First-principles data

CH2OH* → HCHO* + H* on the Si-terminated CoSi2(111) surface; harmonic transition-state theory on RPBE//rev-vdW-DF2; log10 kf(200 °C) in s⁻¹: 3.8; log10 kf(300 °C) in s⁻¹: 5.3; log10 kf(400 °C) in s⁻¹: 6.3; log10 of the reverse rate constant in s⁻¹ at 300 °C, per site at unit coverages: 4.2
CH3CH2I(ads) → CH3CHI(ads) + H(ads) on the Cu(111) surface; harmonic transition-state theory on rev-vdW-DF2 (remark: this method missed its lab check on barriers); log10 kf(200 °C) in s⁻¹: -1.7; log10 kf(300 °C) in s⁻¹: 0.8; log10 kf(400 °C) in s⁻¹: 2.5; log10 of the reverse rate constant in s⁻¹ at 300 °C, per site at unit coverages: 6.3; log10 of the fraction of gas-phase collisions with the surface that lead to reaction at 300 °C: -9.7
surface reaction AlH2(CH3)_ads → AlH(CH3)_ads + H_ads on CoAl(110), Al/Co termination; harmonic transition-state theory on rev-vdW-DF2 (remark: this method missed its lab check on barriers); log10 kf(200 °C) in s⁻¹: 13.0; log10 kf(300 °C) in s⁻¹: 13.1; log10 kf(400 °C) in s⁻¹: 13.1; log10 of the reverse rate constant in s⁻¹ at 300 °C, per site at unit coverages: 11.9; log10 of the fraction of gas-phase collisions with the surface that lead to reaction at 300 °C: 0.0
dissociation of adsorbed CH3CH2CH2C into CH3CH2CHC* and H* on Si-terminated C54 TiSi2(111); harmonic transition-state theory on rev-vdW-DF2 (remark: this method missed its lab check on barriers); log10 kf(200 °C) in s⁻¹: 6.5; log10 kf(300 °C) in s⁻¹: 7.6; log10 kf(400 °C) in s⁻¹: 8.4; log10 of the reverse rate constant in s⁻¹ at 300 °C, per site at unit coverages: 8.0
the reaction CHNH* → CH* + NH* on Si-terminated TaSi2(10-12); harmonic transition-state theory on rev-vdW-DF2 (remark: this method missed its lab check on barriers); log10 kf(200 °C) in s⁻¹: 7.8; log10 kf(300 °C) in s⁻¹: 8.8; log10 kf(400 °C) in s⁻¹: 9.5
the reaction CH2C* → CH2* + C* on Si-terminated PtSi(011) (axes b < a < c); harmonic transition-state theory on r2SCAN+rVV10//rev-vdW-DF2 (remark: the same calculation in rev-vdW-DF2 missed its lab check on barriers; the surface itself rearranges); log10 kf(200 °C) in s⁻¹: -11.1; log10 kf(300 °C) in s⁻¹: -6.9; log10 kf(400 °C) in s⁻¹: -3.9
the reaction Mo((CH3)3CN)2(N(CH3)2)2* → Mo((CH3)3CN)(N(CH3)2)2* + (CH3)3CN* on Mo(110) precovered with 3.4 C2H5 per nm², 1.75 nm² cell; harmonic transition-state theory on optB88-vdW//rev-vdW-DF2 (remark: the same calculation in rev-vdW-DF2 missed its lab check on clean surfaces' barriers; the layer rearranges into a higher form than its reference, and a lower one may exist; may be too fast, as any rise to the separated fragments isn't counted); log10 kf(200 °C) in s⁻¹: 6.5; log10 kf(300 °C) in s⁻¹: 7.8; log10 kf(400 °C) in s⁻¹: 8.6
N2O(ads) → N2(ads) + O(ads) on the Ru(0001) surface; harmonic transition-state theory on rev-vdW-DF2 (remark: this method missed its lab check on barriers); log10 kf(200 °C) in s⁻¹: 12.1; log10 kf(300 °C) in s⁻¹: 12.2; log10 kf(400 °C) in s⁻¹: 12.2; log10 of the reverse rate constant in s⁻¹ at 300 °C, per site at unit coverages: -13.3; log10 of the fraction of gas-phase collisions with the surface that lead to reaction at 300 °C: 0.0
reaction Rh(acac)* + O* → Rh* + CH3C(O)2CHC(CH3)O* on Rh(111), acac: acetylacetonate; harmonic transition-state theory on r2SCAN+rVV10//rev-vdW-DF2 (remark: the same calculation in rev-vdW-DF2 missed its lab check on barriers; the saddle is only one stage's, and another may be higher; DFT didn't follow the whole path; the slab's lower magnetic state isn't used); log₁₀(k1/s⁻¹), forward step, per site with θ = 1 for each adsorbed reactant, T = 200 °C: -2.8; log₁₀(k1/s⁻¹), forward step, per site with θ = 1 for each adsorbed reactant, T = 300 °C: -0.2; log₁₀(k1/s⁻¹), forward step, per site with θ = 1 for each adsorbed reactant, T = 400 °C: 1.7; log10 of the reverse rate constant in s⁻¹ at 300 °C, per site at unit coverages: 10.1
formation of MoO2Cl* and NH2* from MoO2(NH2)Cl* on the Mo/N-terminated (001) facet of β-phase Mo2N; harmonic transition-state theory on rev-vdW-DF2 (remark: this method missed its lab check on barriers); log10 kf(200 °C) in s⁻¹: 3.7; log10 kf(300 °C) in s⁻¹: 5.4; log10 kf(400 °C) in s⁻¹: 6.6; log10 of the reverse rate constant in s⁻¹ at 300 °C, per site at unit coverages: 11.7
Ir(acac)3* → Ir(acac)2* + acac* on O-precovered Ir(111) (5.0 O/nm²), 1.61 nm² cell, acac: acetylacetonate; harmonic transition-state theory on RPBE//rev-vdW-DF2 (remark: DFT didn't follow the whole path; may be too fast, as any rise to the separated fragments isn't counted; the reactant is unbound in this method, so this means little); log10 kf(200 °C) in s⁻¹: 4.2; log10 kf(300 °C) in s⁻¹: 6.0; log10 kf(400 °C) in s⁻¹: 7.2
the reaction Me-amd* → CH3NC(CH3)NCH2* + H* on Al/Rh-terminated RhAl(110), Me-amd: N,N'-dimethylacetamidinate; harmonic transition-state theory on RPBE//rev-vdW-DF2; log10 kf(200 °C) in s⁻¹: 4.2; log10 kf(300 °C) in s⁻¹: 5.6; log10 kf(400 °C) in s⁻¹: 6.7; log10 of the reverse rate constant in s⁻¹ at 300 °C, per site at unit coverages: 6.0